Computed values

At the HSE06 level, CuIrS2 [R-3m] shows a theoretical band gap of 2.04 eV. At the r²SCAN+rVV10+SOC level, the (10-10) facet of Pb2CdSe3 [P-3m1] (d_slab = 10.9 Å) (remark: doubtful: it includes the strain energy of another functional's geometry) shows a surface energy σ of 0.54 J/m^2. At the r²SCAN+SOC level, the (11-20) facet of CaPdAgZn [R3m] (d_slab = 4.4 Å) shows a theoretical band gap of 0.00 eV. According to r2SCAN, the (10-10) facet of La3Rh2CuIn3 [P-62m] (d_slab = 13.0 Å) has a surface energy σ of 1.05 J/m^2. At the PBEsol level, a neutral missing rhodium atom in Sr2Rh3Zn [R-3m] (simulation box of 24 atoms) shows a DOS near EF (about ±0.4 eV) of 0.822 states/eV per atom. At the PBEsol level, the (110) facet of CsSnS3 [P-1] (d_slab = 7.2 Å) shows a theoretical minimum vertical band gap of 2.018 eV. When bulk CsSnS3 (triclinic, P-1) is measured, the band gap is 2.44 eV. According to rVV10, phosphorus at the carbon position (next to 5 Al) in Al4Zr2C5 [R-3m] (with 20% phosphorus) has a DOS near EF (about ±0.4 eV) of 0.138 states/eV per atom. According to HSE06, the (100) facet of SrPt2GaAl [I-4m2] (d_slab = 10.5 Å) has a theoretical band gap of 0.00 eV. According to PBEsol, the (010) facet of Ca6S5 [C2/m] (d_slab = 11.9 Å) has a surface energy σ of 0.96 J/m^2. At the HSE06 level, gold at the iridium position in Ti2IrSi2 [P4/mbm] (1-in-8 replacement) shows a DOS near EF (about ±0.4 eV) of 0.276 states/eV per atom. At the r2SCAN level, the (001) surface of Ni5Ga6 [Immm] (17.8 Å film) shows a DOS near EF (about ±0.2 eV) of 0.418 states/eV per atom. According to vdW-DF-cx, TiWSi [Pnma] (remark: doubtful: it includes the strain energy of another functional's geometry) has a formation energy per atom of -0.56 eV atom⁻¹. According to PBEsol, the (010) facet of Pt2GeSi2 [P21/m] (d_slab = 7.2 Å) has a surface energy σ of 1.51 J/m^2. According to MVS, RhPdGa [I4mm] has a theoretical band gap of 0.00 eV. At the LDA level, HfVO4 [Pmmm] shows a magnetic moment of 0.17 μ_B/atom. At the MACE-MPA-0 (machine-learned potential) level, Mg2RuIn [P63/mmc] shows a formation energy per atom of -0.08 eV atom⁻¹.